Simulation summary

HSE06 on r2SCAN+rVV10 geometries run on AlN:In,La (8.33 and 8.33 cat%, respectively), layered hexagonal structure with the layers fixed flat, zero external stress, random alloy modelled by one Al40In4La4N48 SQS (remark: not checked against measurements) finished: energy relative to the wurtzite phase = 306.5 meV per formula unit
TASK run on interstitial O near the interface of orthorhombic Hf0.5Zr0.5O2(100) on amorphous Al2O3, 4.7 Å into the orthorhombic Hf0.5Zr0.5O2 from interface 2, bonded to 1 Hf + 2 Zr at charge 0, bonded to 2 Hf + 2 Zr at charge -2 (remark: one site in one model; a metastable level in HSE06; the defect moves or rebonds away from this site; its depth differs with its charge; the same calculation in HSE06 missed its lab check) finished: transition level above valence band of orthorhombic Hf0.5Zr0.5O2 (0/-1) = 1.99 eV, transition level above valence band of orthorhombic Hf0.5Zr0.5O2 (-1/-2) = 1.12 eV